[r2SCAN + SOC] NdAuGe (space group P6_3mc, no. 186), valence-band holes (remark: The undoped crystal's own electrons and holes change the coefficient by 10 μV/K or more up to 10²⁰ per cm³ at 300 K, up to 10²¹ at 600 K and up to 10²¹ at 900 K, and the second set's often at heavier doping and lower temperature too. Those values, of which some even have their sign reversed, hang on the overlap, and on giving electrons and holes the same relaxation time. r2SCAN can close a real gap): thermopower at 900 K for a doping level of 1e+18 cm⁻³ = -14 uV/K, thermopower at 900 K for a doping level of 1e+19 cm⁻³ = -13 uV/K, thermopower at 900 K for a doping level of 1e+20 cm⁻³ = -12 uV/K, thermopower at 900 K for a doping level of 1e+21 cm⁻³ = 8 uV/K
[r2SCAN + SOC] YBiSe3 (space group P2_1/m, no. 11), valence-band holes (remark: The undoped crystal's own electrons and holes change the coefficient by 10 μV/K or more up to 10¹⁸ per cm³ at 900 K, and the second set's often at heavier doping and lower temperature too. Those values hang on the gap, and on giving electrons and holes the same relaxation time. r2SCAN usually makes a gap too narrow. HSE06 gives these bands a gap of 1.04 eV): (S²σ/τ)_max at room temperature = 5.0 ×10¹⁰ W/(m K² s), (S²σ/τ)_max at T = 600 K = 11 ×10¹⁰ W/(m K² s), (S²σ/τ)_max at T = 900 K = 21 ×10¹⁰ W/(m K² s)
[DFT (r2SCAN)] ZnInGaO4 (space group R3m): dω/dP of the highest-frequency phonon = 5.3 cm-1/GPa, −∂ln ν/∂ln V for the topmost phonon mode = 1.49, lowest mode gamma of vibrations at 50 cm-1 or higher = -0.4, K0 = 181 GPa
[r2SCAN+U and HSE06] Y3MnO7 (space group C222_1, no. 20): C11 = 242 GPa, C12 = 91.8 GPa, C13 = 112 GPa, C22 = 245 GPa, C23 = 120 GPa, C33 = 284 GPa